DFT results

Calculations on NiGdGe$_{3}$ in Cmmm, no. 65 with r2SCAN meta-GGA yield a computed energy band gap of 0.0 eV.